Within HSE06, BaGa₂Te₄ (P4/nbm, no. 125) is found to have a calculated minimum direct band gap of 1.15 eV. Within HSE06, K₂Ga₂Te₃ (C2/m, no. 12) is found to have a calculated minimum direct band gap of 1.80 eV. Within HSE06, LaLuO3 (P3m1) is found to have a calculated minimum direct band gap of 5.94 eV and a density ρ of 8.22 g/cm³. Experiment gives LaLuO3 (perovskite, Pnma) an optical gap of 5.6 eV. Within HSE06, NaCo₂ScO₆ (Pmc2₁, no. 26) is found to have a calculated minimum direct band gap of 1.41 eV. AcCuOS (P4/nmm, no. 129) was studied in r2SCANh, where its calculated minimum direct band gap equals 2.72 eV, its density ρ equals 7.73 g/cm³ and its E_compound − E_competing phases equals -35 meV atom⁻¹. CaYH₅ (P4/mmm, no. 123) was studied in r2SCANh, where its calculated minimum direct band gap equals 2.12 eV and its density ρ equals 3.11 g/cm³. Within HSEsol, CdB2Te4 (I-4) is found to have a calculated minimum direct band gap of 2.01 eV, a density ρ of 6.09 g/cm³ and an E_compound − E_competing phases of 207 meV atom⁻¹. beryllium metaphosphate (BeP₂O₆) (I4̄2m, no. 121) was studied in PBE, where its calculated minimum direct band gap equals 6.07 eV. Within r2SCAN, CaB₂S₄ (I4̄, no. 82) is found to have a calculated minimum direct band gap of 4.01 eV. Within HSE06, LiErF₄ (I4₁/a, no. 88) (remark: 4f levels left out) is found to have a calculated minimum direct band gap of 10.42 eV. Within HSE06, CaAl₂O(BO₃)₂ (P6̄, no. 174) is found to have a calculated minimum direct band gap of 6.62 eV. La₂MnVO₆ (P2₁/c, no. 14) was studied in HSE06, where its calculated minimum direct band gap equals 2.11 eV and its density ρ equals 6.41 g/cm³. Within HSE06, bismuth platinate pyrochlore is found to have a calculated minimum direct band gap of 2.26 eV and a calculated E_gap with SO coupling of 1.83 eV. Within r2SCAN, NaCrGe₂O₆ (C2/c, no. 15) is found to have a calculated minimum direct band gap of 2.67 eV. Within HSE06, Mg2IrH7 (Fm-3m) is found to have a calculated minimum direct band gap of 3.12 eV. Y₂Cu₂CdTe₅ (R3m, no. 160) was studied in PBE, where its calculated minimum direct band gap equals 0.93 eV. Co2IrAs3S3 (P21) was studied in HSE06, where its calculated minimum direct band gap equals 1.82 eV. Mg₂RuH₄ (Cmcm, no. 63) was studied in r2SCAN, where its calculated minimum direct band gap equals 2.20 eV. ordered Na₀.₅Li₀.₅GaS₂ (I4̄, no. 82) was studied in HSEsol, where its calculated minimum direct band gap equals 4.02 eV, its density ρ equals 2.91 g/cm³ and its E_compound − E_competing phases equals 21 meV atom⁻¹. K₂CoO₃ (Cmcm, no. 63) was studied in r2SCAN+U, where its calculated minimum direct band gap equals 1.86 eV. BeGa₂S₄ (I4̄, no. 82) was studied in HSE06, where its calculated minimum direct band gap equals 3.88 eV. Within HSEsol, Rb₂LiIrBr₆ (P3̄m1, no. 164) is found to have a calculated minimum direct band gap of 3.09 eV, a calculated E_gap with SO coupling of 2.94 eV, a density ρ of 4.76 g/cm³ and an E_compound − E_competing phases of -17 meV atom⁻¹. Within r2SCAN+rVV10, rhombohedral cesium germanium trichloride is found to have a calculated minimum direct band gap of 1.99 eV. CsTl₂TaO₄ (Imm2, no. 44) was studied in HSE06, where its calculated minimum direct band gap equals 4.04 eV and its density ρ equals 6.58 g/cm³. cesium fluorosilicate (Cs₂SiF₆) (Fm3̄m, no. 225) was studied in HSE06, where its calculated minimum direct band gap equals 9.55 eV. Within HSEsol, Ba₂TaIrSe₆ (P3̄m1, no. 164) is found to have a calculated minimum direct band gap of 1.04 eV, a density ρ of 7.31 g/cm³ and an E_compound − E_competing phases of 62 meV atom⁻¹. PtAu₂I₄ (I4/m, no. 87) was studied in r2SCAN+D4, where its calculated minimum direct band gap equals 1.35 eV. Within r2SCAN+rVV10, Na₂TlVSe₄ (I4̄2m, no. 121) is found to have a calculated minimum direct band gap of 0.97 eV. TiSi₂S₄Br₃ (Imma, no. 74) was studied in HSE06, where its calculated minimum direct band gap equals 2.34 eV. Within HSE06, silver tetrachloropalladate (Ag₂PdCl₄) (Cmce, no. 64) is found to have a calculated minimum direct band gap of 2.38 eV. Within HSE06, rubidium fluorosilicate (Rb₂SiF₆) (Fm3̄m, no. 225) is found to have a calculated minimum direct band gap of 9.59 eV. Within HSE06, Ga2TeSe4 (I4/m) is found to have a calculated minimum direct band gap of 2.51 eV.